First-principles data

rhombohedral Na$_3$Ag$_3$SbAs [R3m]
functional: r2SCAN
E$_{form}$: -0.34 eV atom⁻¹

trigonal MgZn$_5$O$_6$ [P$\bar{3}$m1], under uniaxial strain of +1% in the [0001] direction, other dimensions fixed
functional: B3LYP
calculated VBM–CBM gap: 3.44 eV

orthorhombic Al$_2$NP [Pmc2$_1$]
functional: PET-MAD-S 1.6+D3(BJ) (machine-learned potential)
bulk modulus B$_0$: 135 GPa

Cs2Cd2F4BrCl [I4mm]
functional: r2SCAN
remark: without LO-TO splitting
highest optical phonon frequency at Γ: 416 cm^-1

monoclinic SrPbC$_4$N$_4$S$_4$ [C2], constrained to the BaPbC$_4$N$_4$S$_4$ lattice
functional: HSE06
remark: without LO-TO splitting
highest optical phonon frequency at Γ: 2174 cm^-1

Mg2In3GaO8 [R-3m]
functional: r2SCAN
density ρ: 5.753 g cm⁻³
mean nearest-neighbour (NN) spacing: 2.043 Å
unit-cell parameter a: 6.253 Å
lattice constant c: 15.11 Å
Mg-site bond length averaged over the 4 nearest neighbours: 2.024 Å

monoclinic WTiSiGe$_3$ [C2]
functional: GAM
remark: doubtful: it relaxed to a cell whose proportions differ from the given one's by over 8%
atomic volume: 14.2 A^3/atom

rhombohedral AgIn$_2$BiI$_6$ [R3]
functional: AM05
calculated VBM–CBM gap: 1.25 eV

orthorhombic Ta$_2$Ni$_2$Sn [Cmmm]
functional: PBEsol
E$_{form}$: -0.19 eV atom⁻¹

rhombohedral SnTe [R$\bar{3}$m], under biaxial strain of +1.5% in the (0001) plane
functional: optPBE-vdW
strain energy per atom: 2.927 meV/atom
half-trace of the in-plane stress tensor (compression negative): 0.861 GPa

cubic RbMgCl$_3$, under biaxial strain of +1% in the (110) plane
functional: PBEsol+D3
remark: without LO-TO splitting
highest optical phonon frequency at Γ: 289 cm^-1

monoclinic Sc$_2$ZrPdPt$_2$ [C2/c]
functional: PBEsol
bulk modulus B$_0$: 144 GPa

tetragonal MoRh$_3$Al$_2$ [P4/mmm]
functional: LDA
atomic volume: 13.3 A^3/atom

monoclinic La$_4$SnGe$_3$ [Cm], under biaxial strain of -3% in the (010) plane
functional: PBEsol
density of states within about 0.2 eV of the Fermi energy: 0.979 states/eV per atom
strain energy per atom: 22.11 meV/atom
half-trace of the in-plane stress tensor (compression negative): -4.258 GPa

tetragonal Cs$_2$RbTlCl$_4$ [I4/mmm], under uniaxial strain of +1% in the [001] direction
functional: PBEsol+D3(BJ)
remark: without LO-TO splitting
highest optical phonon frequency at Γ: 151 cm^-1

cubic Ca$_3$Cd [Pm$\bar{3}$m]
functional: PET-OMat-S (machine-learned potential)
lowest zone-center optical phonon frequency (negative if imaginary): 59.88 cm^-1